{"formula": "sodium cobalt phosphate (NaCoPO₄)", "sg": "P2₁/c", "xc": "r2SCAN+U", "modulus of the cobalt nuclear quadrupole coupling e²Qq/h [MHz]": 8.29, "highest nuclear quadrupole resonance frequency of cobalt [MHz]": 1.76, "principal EFG component Vzz at the P site [×10²¹ V/m²]": 0.61, "quadrupole asymmetry parameter for phosphorus": 0.27}
{"formula": "Mg₂Ni₂PdSc₅", "sg": "P4/mbm", "xc": "r2SCAN meta-GGA", "modulus of the nickel nuclear quadrupole coupling e²Qq/h [MHz]": 20.3, "highest nuclear quadrupole resonance frequency of nickel [MHz]": 11.5}
{"formula": "ScSiZn", "sg": "P6₃/mmc", "xc": "r2SCAN meta-GGA", "modulus of the zinc nuclear quadrupole coupling e²Qq/h [MHz]": 14.4, "highest nuclear quadrupole resonance frequency of zinc [MHz]": 4.33, "principal EFG component Vzz at the Si site [×10²¹ V/m²]": 0.86, "quadrupole asymmetry parameter for silicon": 0.00}
{"formula": "Ba₂CoO₆Sb", "sg": "I4/mmm", "xc": "r2SCAN+U", "modulus of the cobalt nuclear quadrupole coupling e²Qq/h [MHz]": 92.0, "highest nuclear quadrupole resonance frequency of cobalt [MHz]": 19.7, "principal EFG component Vzz at the Sb site [×10²¹ V/m²]": 12.4, "quadrupole asymmetry parameter for antimony": 0.00, "modulus of the antimony nuclear quadrupole coupling e²Qq/h [MHz]": 163, "highest nuclear quadrupole resonance frequency of antimony [MHz]": 48.8}
{"formula": "CsMo3S3", "sg": "P63/m", "xc": "r2SCAN meta-GGA", "modulus of the molybdenum nuclear quadrupole coupling e²Qq/h [MHz]": 3.61, "highest nuclear quadrupole resonance frequency of molybdenum [MHz]": 0.997, "principal EFG component Vzz at the S site [×10²¹ V/m²]": -2.89, "quadrupole asymmetry parameter for sulfur": 0.11, "modulus of the sulfur nuclear quadrupole coupling e²Qq/h [MHz]": 4.85, "highest nuclear quadrupole resonance frequency of sulfur [MHz]": 2.43}
{"formula": "CaMgTe₂", "sg": "R3̄m", "xc": "r2SCAN+rVV10", "modulus of the magnesium nuclear quadrupole coupling e²Qq/h [MHz]": 0.564, "highest nuclear quadrupole resonance frequency of magnesium [MHz]": 0.169, "principal EFG component Vzz at the Te site [×10²¹ V/m²]": -1.28, "quadrupole asymmetry parameter for tellurium": 0.00}
{"formula": "Hg2GeO4", "sg": "Fddd", "xc": "r2SCAN meta-GGA", "modulus of the oxygen nuclear quadrupole coupling e²Qq/h [MHz]": 6.42, "highest nuclear quadrupole resonance frequency of oxygen [MHz]": 1.74}
{"formula": "Ca2ScPd4Sn3", "sg": "P-4m2", "xc": "r2SCAN meta-GGA", "modulus of the scandium nuclear quadrupole coupling e²Qq/h [MHz]": 15.5, "highest nuclear quadrupole resonance frequency of scandium [MHz]": 3.33}